Relaxed structures from a DFT study of interstitial Si at the C core of the 90° Shockley partial in SiC (F-43m)

They can include metastable forms and reference structures, such as a clean host or a free molecule. Learned potentials proposed many of the starting structures, and made any amorphous part.

The defect in the dipole's cell (C288Si289, charge +2, net moment 2 μB), relaxed in r2SCAN:
577
Lattice="15.0888 -15.1411 0.0158 16.9147 15.1411 -0.0209 0 0 12.3218" pbc="T T T"
Si 17.471 -12.283 0.012
C 8.453 -7.868 0.011
C 13.831 -7.872 0.006
Si 15.612 -7.251 0.006
C 15.637 -5.361 0.006
C 20.901 -5.408 0.004
Si 22.667 -4.825 0.008
Si 6.602 -4.701 0.009
Si 17.42 -4.74 0.003
C 22.674 -2.963 0.013
C 27.833 -2.867 0.006
C 6.527 -2.806 0.006
C 12.182 -2.817 0.002
C 17.519 -2.849 0.002
Si 24.411 -2.346 0.044
Si 2.884 -2.201 0.011
Si 14.018 -2.195 0.003
C 2.639 -0.311 0.03
C 14.272 -0.31 0.005
Si 0.831 0.325 0.005
Si 6.053 0.366 0.024
C 21.755 2.12 -0.004
C 16.276 2.214 0
Si 18.084 2.841 -0.002
Si 23.622 2.757 0.007
Si 12.824 2.908 -0.001
C 18.159 4.731 0
C 23.581 4.68 0.007
C 12.866 4.772 0.002
Si 19.959 5.344 0.003
Si 14.631 5.387 0
Si 25.379 5.356 -0.007
C 9.342 7.246 -0.008
C 19.973 7.245 -0.001
C 14.636 7.266 0.001
Si 11.107 7.856 0.002
Si 16.403 7.893 -0.003
Si 21.761 7.879 0.002
C 11.083 9.721 0.01
C 16.365 9.781 -0.006
C 21.735 9.783 -0.006
Si 12.823 10.384 -0.002
Si 18.133 10.408 -0.009
C 18.039 12.299 -0.014
C 24.501 -0.513 0.052
Si 10.916 0.509 0.124
Si 8.798 0.514 1.184
Si 25.223 0.408 1.402
C 14.754 -10.4 1.55
C 20.039 -10.369 1.532
Si 16.516 -9.771 1.548
C 11.153 -7.852 1.546
C 16.49 -7.888 1.546
C 21.778 -7.884 1.537
Si 18.255 -7.264 1.544
Si 23.548 -7.293 1.546
Si 12.945 -7.234 1.548
C 18.268 -5.388 1.546
C 7.551 -5.299 1.545
C 12.966 -5.338 1.548
Si 20.033 -4.793 1.546
Si 9.365 -4.662 1.51
Si 14.766 -4.724 1.547
C 14.862 -2.833 1.548
C 9.403 -2.731 1.454
Si 11.322 -2.154 1.527
Si 16.673 -2.207 1.539
C 16.908 -0.321 1.524
C 26.894 -0.343 1.522
Si 18.729 0.302 1.496
Si 30.212 0.326 1.529
C 3.272 2.228 1.536
C 13.642 2.227 1.539
C 18.969 2.188 1.528
C 24.636 2.209 1.542
C 8.451 2.322 1.47
Si 20.819 2.782 1.53
Si 4.99 2.906 1.517
Si 15.424 2.857 1.539
Si 26.422 2.883 1.542
Si 10.203 2.955 1.528
C 15.496 4.743 1.539
C 20.863 4.69 1.536
C 10.223 4.801 1.536
C 26.315 4.757 1.536
Si 22.674 5.31 1.549
Si 6.702 5.402 1.509
Si 11.992 5.392 1.54
Si 17.278 5.37 1.537
C 22.677 7.238 1.541
C 11.989 7.257 1.545
C 17.293 7.26 1.537
Si 13.749 7.887 1.539
Si 19.075 7.886 1.536
C 13.711 9.769 1.538
C 19.045 9.784 1.533
Si 15.466 10.406 1.532
Si 20.824 10.424 1.532
C 15.375 12.295 1.525
Si 17.121 12.933 1.525
C 16.918 14.826 1.523
C 13.077 -12.921 1.551
Si 14.838 -12.288 1.553
Si 11.185 -9.749 1.552
Si 7.55 -7.231 1.554
C 23.538 -5.438 1.552
Si 25.296 -4.834 1.567
C 25.268 -2.964 1.587
C 20.082 -2.922 1.55
C 3.831 -2.818 1.555
Si 21.833 -2.377 1.558
Si 5.613 -2.153 1.568
Si 26.972 -2.248 1.554
C 22.055 -0.522 1.622
C 5.345 -0.263 1.613
C 11.726 -0.294 1.587
Si 3.488 0.344 1.565
Si 13.482 0.34 1.555
Si 23.625 -0.404 2.544
C 9.085 -0.277 2.912
Si 8.591 -2.112 3.028
Si 7.585 2.954 3.019
C 7.586 4.803 3.045
C 15.732 -12.924 3.095
Si 17.477 -12.284 3.095
C 12.084 -10.392 3.092
C 17.405 -10.403 3.089
Si 13.86 -9.765 3.091
Si 19.155 -9.764 3.083
C 8.448 -7.877 3.094
C 13.832 -7.875 3.088
C 19.131 -7.895 3.084
Si 15.611 -7.253 3.087
Si 20.892 -7.287 3.082
Si 10.244 -7.221 3.084
C 15.633 -5.366 3.087
C 20.887 -5.432 3.088
C 10.254 -5.296 3.072
Si 22.651 -4.878 3.098
Si 12.076 -4.7 3.087
Si 17.412 -4.745 3.086
Si 6.653 -4.646 3.091
C 22.64 -3.04 3.111
C 17.495 -2.858 3.087
C 27.849 -2.871 3.09
C 12.15 -2.8 3.096
C 6.648 -2.674 3.091
Si 2.876 -2.203 3.089
Si 14.004 -2.191 3.09
Si 19.271 -2.247 3.085
C 19.441 -0.356 3.078
C 2.645 -0.309 3.091
C 14.267 -0.306 3.106
C 29.395 -0.315 3.083
Si 21.188 0.249 3.086
Si 0.845 0.326 3.081
Si 16.075 0.326 3.081
Si 27.602 0.327 3.085
Si 10.86 0.358 3.097
C 21.681 2.112 3.086
C 11.015 2.243 3.061
C 16.28 2.212 3.075
C 27.317 2.217 3.086
C 5.833 2.347 3.069
Si 23.615 2.691 3.125
Si 18.086 2.838 3.068
Si 12.791 2.865 3.075
Si 29.093 2.858 3.078
C 23.579 4.639 3.094
C 12.848 4.744 3.078
C 18.163 4.732 3.073
Si 19.964 5.348 3.072
Si 25.376 5.344 3.082
Si 9.348 5.405 3.072
Si 14.621 5.372 3.078
C 9.342 7.259 3.077
C 14.629 7.255 3.077
C 19.982 7.256 3.072
Si 11.108 7.863 3.086
Si 16.399 7.886 3.075
Si 21.777 7.893 3.075
C 11.085 9.73 3.097
C 16.362 9.775 3.072
C 21.766 9.821 3.071
Si 12.83 10.383 3.081
Si 18.129 10.405 3.071
C 18.034 12.296 3.066
Si 14.488 12.93 3.069
Si 24.388 -2.52 3.156
Si 6.008 0.503 3.202
C 23.447 -0.327 4.285
Si 8.121 0.518 4.27
C 13.076 -12.925 4.642
Si 14.838 -12.289 4.639
C 14.752 -10.402 4.633
C 20.038 -10.366 4.631
Si 11.167 -9.767 4.631
Si 16.516 -9.771 4.63
C 11.144 -7.865 4.624
C 16.49 -7.887 4.628
C 21.781 -7.883 4.622
Si 18.256 -7.261 4.625
Si 23.55 -7.289 4.636
Si 7.546 -7.235 4.632
Si 12.938 -7.243 4.626
C 18.271 -5.384 4.626
C 23.544 -5.434 4.643
C 7.548 -5.304 4.631
C 12.962 -5.348 4.623
Si 20.038 -4.785 4.628
Si 9.361 -4.666 4.625
Si 14.761 -4.73 4.626
C 20.088 -2.909 4.631
C 3.816 -2.835 4.623
C 14.856 -2.841 4.627
C 9.396 -2.734 4.623
Si 26.965 -2.252 4.622
Si 5.584 -2.157 4.628
Si 16.659 -2.21 4.626
C 22.029 -0.482 4.604
C 26.718 -0.362 4.561
C 16.876 -0.323 4.628
Si 3.435 0.339 4.647
Si 13.425 0.346 4.646
Si 18.658 0.313 4.622
Si 30.229 0.324 4.616
C 3.268 2.228 4.624
C 13.632 2.226 4.619
C 18.941 2.196 4.613
C 8.443 2.322 4.555
Si 20.779 2.81 4.612
Si 26.38 2.831 4.637
Si 4.988 2.91 4.624
Si 10.199 2.912 4.598
Si 15.422 2.852 4.616
C 15.494 4.739 4.617
C 20.848 4.707 4.613
C 26.295 4.725 4.62
C 10.22 4.773 4.606
Si 22.66 5.318 4.62
Si 6.704 5.4 4.596
Si 11.987 5.381 4.619
Si 17.278 5.365 4.614
C 11.987 7.25 4.623
C 22.672 7.242 4.614
C 17.292 7.256 4.614
Si 13.75 7.879 4.618
Si 19.074 7.881 4.613
C 13.715 9.756 4.616
C 19.041 9.777 4.61
Si 15.469 10.399 4.613
Si 20.82 10.414 4.61
C 15.381 12.288 4.608
Si 17.127 12.931 4.61
C 16.939 14.826 4.609
Si 25.301 -4.829 4.667
C 25.274 -2.957 4.698
Si 21.847 -2.372 4.653
Si 11.284 -2.156 4.652
C 5.192 -0.288 4.68
C 11.563 -0.268 4.693
C 24.595 2.146 4.723
Si 24.992 0.291 5.09
C 7.83 -0.287 5.981
Si 8.32 -2.147 6.101
C 19.498 -0.339 6.144
C 29.374 -0.334 6.139
Si 21.303 0.268 6.148
Si 27.576 0.265 6.114
C 21.655 2.151 6.143
C 5.882 2.255 6.147
Si 7.592 2.939 6.107
C 7.585 4.79 6.13
Si 9.35 5.388 6.146
Si 14.478 12.911 6.146
C 15.733 -12.925 6.179
Si 17.475 -12.281 6.177
C 12.065 -10.41 6.173
C 17.407 -10.396 6.171
Si 13.847 -9.774 6.172
Si 19.156 -9.743 6.165
C 8.443 -7.882 6.174
C 13.824 -7.881 6.168
C 19.14 -7.872 6.164
Si 15.606 -7.255 6.168
Si 20.907 -7.259 6.162
Si 10.241 -7.239 6.164
C 15.631 -5.365 6.168
C 20.922 -5.385 6.166
C 10.266 -5.327 6.153
Si 22.696 -4.797 6.183
Si 6.601 -4.701 6.17
Si 12.081 -4.715 6.164
Si 17.413 -4.74 6.167
C 17.498 -2.852 6.167
C 22.745 -2.908 6.186
C 27.843 -2.904 6.16
C 6.528 -2.807 6.167
C 12.176 -2.822 6.165
Si 2.886 -2.203 6.175
Si 14.01 -2.198 6.168
Si 19.28 -2.228 6.167
C 2.647 -0.312 6.198
C 14.261 -0.313 6.17
Si 0.844 0.325 6.179
Si 16.055 0.326 6.164
Si 6.054 0.366 6.185
C 16.27 2.212 6.16
C 27.285 2.161 6.171
C 11.068 2.348 6.154
Si 18.075 2.843 6.157
Si 23.528 2.76 6.199
Si 29.066 2.837 6.162
Si 12.826 2.906 6.159
C 18.156 4.732 6.157
C 23.548 4.678 6.169
C 12.868 4.771 6.16
Si 19.955 5.349 6.157
Si 25.355 5.333 6.159
Si 14.633 5.384 6.159
C 9.344 7.24 6.154
C 19.971 7.247 6.155
C 14.637 7.263 6.159
Si 11.107 7.854 6.168
Si 16.405 7.889 6.157
Si 21.76 7.878 6.155
C 11.083 9.719 6.187
C 16.367 9.776 6.154
C 21.735 9.782 6.151
Si 12.83 10.364 6.156
Si 18.134 10.404 6.153
C 18.041 12.295 6.151
Si 24.514 -2.311 6.3
Si 10.919 0.507 6.286
C 25.096 -0.491 6.814
Si 8.8 0.513 7.343
C 26.599 -0.49 7.52
C 9.402 -2.732 7.616
C 22.093 -0.39 7.637
C 8.452 2.32 7.631
C 13.072 -12.932 7.712
Si 14.833 -12.292 7.715
C 14.749 -10.404 7.711
C 20.04 -10.369 7.693
Si 11.138 -9.8 7.712
Si 16.514 -9.77 7.709
C 11.131 -7.885 7.707
C 16.492 -7.885 7.707
C 21.778 -7.886 7.698
Si 12.929 -7.252 7.709
Si 18.26 -7.254 7.705
Si 23.548 -7.3 7.706
Si 7.545 -7.232 7.715
C 23.541 -5.454 7.711
C 12.957 -5.351 7.709
C 18.281 -5.373 7.704
C 7.549 -5.299 7.706
Si 20.052 -4.761 7.705
Si 9.363 -4.665 7.671
Si 14.759 -4.731 7.709
C 20.12 -2.877 7.697
C 3.833 -2.82 7.717
C 14.854 -2.837 7.713
Si 21.888 -2.281 7.706
Si 26.966 -2.33 7.715
Si 5.614 -2.154 7.729
Si 11.32 -2.155 7.691
Si 16.662 -2.207 7.709
C 16.882 -0.319 7.707
Si 3.494 0.344 7.729
Si 13.481 0.338 7.723
Si 18.686 0.313 7.694
Si 30.19 0.316 7.685
C 3.276 2.228 7.698
C 13.643 2.226 7.702
C 18.944 2.199 7.699
Si 26.274 2.731 7.704
Si 20.779 2.812 7.701
Si 4.992 2.906 7.678
Si 15.425 2.856 7.705
Si 10.205 2.952 7.688
C 15.497 4.742 7.701
C 20.846 4.71 7.701
C 26.248 4.667 7.694
C 10.224 4.797 7.697
Si 22.653 5.333 7.711
Si 6.702 5.401 7.67
Si 11.993 5.387 7.7
Si 17.28 5.368 7.701
C 11.991 7.248 7.706
C 17.294 7.258 7.699
C 22.669 7.252 7.7
Si 13.75 7.881 7.701
Si 19.076 7.884 7.698
C 13.713 9.759 7.702
C 19.046 9.781 7.695
Si 15.466 10.398 7.695
Si 20.825 10.422 7.693
C 15.373 12.285 7.688
Si 17.117 12.928 7.688
C 16.906 14.822 7.686
Si 25.29 -4.844 7.762
C 25.262 -3.004 7.828
C 5.349 -0.263 7.775
C 11.726 -0.295 7.751
C 24.366 2.11 7.774
Si 23.846 0.24 7.952
C 9.084 -0.277 9.073
Si 27.428 0.272 9.145
C 12.062 -10.416 9.248
C 17.404 -10.402 9.248
Si 13.845 -9.777 9.248
Si 19.155 -9.762 9.242
C 13.825 -7.884 9.247
C 19.132 -7.892 9.243
Si 15.608 -7.255 9.246
Si 20.893 -7.281 9.239
Si 10.238 -7.228 9.243
C 15.636 -5.366 9.246
C 20.893 -5.425 9.241
C 10.253 -5.3 9.233
Si 22.657 -4.86 9.24
Si 12.074 -4.703 9.249
Si 17.419 -4.739 9.244
C 22.656 -3.037 9.227
C 17.511 -2.851 9.242
Si 2.875 -2.204 9.25
Si 19.297 -2.229 9.238
Si 8.591 -2.112 9.189
C 19.517 -0.34 9.228
C 29.295 -0.331 9.189
Si 0.841 0.325 9.236
Si 21.313 0.261 9.188
C 11.015 2.243 9.223
C 16.28 2.215 9.247
C 27.263 2.17 9.215
C 5.834 2.346 9.23
Si 18.087 2.842 9.247
Si 29.053 2.828 9.219
Si 12.791 2.864 9.238
Si 7.586 2.952 9.18
C 12.849 4.742 9.24
C 18.162 4.734 9.243
C 7.586 4.8 9.204
Si 25.358 5.336 9.238
Si 9.348 5.401 9.232
Si 14.621 5.372 9.241
Si 19.962 5.351 9.247
C 9.341 7.251 9.237
C 14.63 7.255 9.242
C 19.982 7.258 9.241
Si 16.4 7.885 9.239
Si 21.775 7.9 9.24
C 16.362 9.773 9.235
C 21.765 9.824 9.234
Si 12.825 10.367 9.248
Si 18.129 10.403 9.233
C 18.033 12.294 9.227
Si 14.468 12.92 9.222
C 15.733 -12.926 9.251
Si 17.478 -12.284 9.254
C 8.445 -7.88 9.252
Si 6.652 -4.644 9.252
C 27.842 -2.893 9.265
C 12.15 -2.802 9.259
C 6.648 -2.674 9.253
Si 24.337 -2.356 9.348
Si 14.005 -2.191 9.256
C 2.642 -0.311 9.25
C 14.268 -0.305 9.279
Si 16.078 0.328 9.263
Si 10.858 0.358 9.259
C 21.657 2.15 9.253
Si 23.528 2.78 9.296
C 23.548 4.692 9.266
Si 11.11 7.848 9.25
C 11.09 9.7 9.267
Si 6.01 0.502 9.364
C 23.807 -0.529 9.685
Si 8.121 0.518 10.432
C 22.304 -0.532 10.536
Si 21.879 -2.356 10.748
C 26.725 -0.351 10.742
Si 30.186 0.319 10.736
C 8.443 2.322 10.717
C 16.913 14.826 10.748
C 13.065 -12.929 10.779
Si 14.831 -12.293 10.787
C 14.749 -10.404 10.788
C 20.037 -10.368 10.791
Si 11.166 -9.768 10.787
Si 16.514 -9.772 10.788
C 11.146 -7.864 10.783
C 16.49 -7.887 10.787
C 21.777 -7.886 10.779
Si 18.257 -7.26 10.783
Si 23.546 -7.29 10.79
Si 7.547 -7.229 10.792
Si 12.94 -7.242 10.786
C 18.275 -5.381 10.784
C 23.534 -5.438 10.793
C 7.55 -5.301 10.791
C 12.967 -5.346 10.783
Si 20.044 -4.78 10.779
Si 25.289 -4.829 10.808
Si 9.362 -4.664 10.784
Si 14.767 -4.728 10.785
C 25.249 -2.975 10.834
C 20.109 -2.904 10.775
C 3.816 -2.834 10.785
C 14.869 -2.838 10.787
C 9.396 -2.733 10.784
Si 26.936 -2.252 10.788
Si 5.583 -2.157 10.789
Si 11.284 -2.155 10.813
Si 16.68 -2.206 10.785
C 5.191 -0.288 10.841
C 16.926 -0.32 10.793
Si 3.433 0.339 10.805
Si 13.423 0.349 10.811
Si 18.742 0.307 10.785
Si 24.909 0.289 10.835
C 3.267 2.227 10.783
C 13.631 2.229 10.783
C 18.961 2.196 10.79
C 24.575 2.165 10.801
Si 20.799 2.798 10.795
Si 26.365 2.829 10.771
Si 4.987 2.91 10.783
Si 10.198 2.912 10.759
Si 15.421 2.855 10.782
C 15.493 4.742 10.782
C 20.855 4.703 10.792
C 26.295 4.726 10.773
C 10.219 4.773 10.768
Si 22.659 5.34 10.797
Si 6.703 5.398 10.754
Si 11.988 5.378 10.781
Si 17.278 5.368 10.781
C 11.99 7.242 10.787
C 17.292 7.258 10.779
C 22.671 7.256 10.784
Si 13.749 7.88 10.784
Si 19.074 7.882 10.779
C 13.714 9.76 10.785
C 19.041 9.777 10.773
Si 15.466 10.403 10.774
Si 20.82 10.415 10.773
C 15.375 12.293 10.765
Si 17.12 12.932 10.764
C 11.561 -0.267 10.856
C 7.829 -0.287 12.144
C 15.725 -12.925 12.332
C 12.081 -10.392 12.33
C 17.403 -10.4 12.329
Si 13.859 -9.765 12.33
Si 19.152 -9.749 12.323
C 19.132 -7.881 12.324
Si 20.897 -7.272 12.32
Si 10.251 -7.227 12.323
C 10.271 -5.319 12.312
Si 12.087 -4.709 12.323
Si 19.315 -2.237 12.314
Si 8.32 -2.147 12.262
C 19.651 -0.356 12.285
C 29.397 -0.32 12.291
Si 21.583 0.217 12.256
Si 16.074 0.327 12.315
Si 27.62 0.312 12.259
C 27.314 2.208 12.308
C 5.881 2.255 12.308
C 11.066 2.349 12.316
Si 7.591 2.94 12.267
Si 29.09 2.856 12.307
C 7.584 4.791 12.29
Si 9.348 5.392 12.307
Si 14.479 12.926 12.301
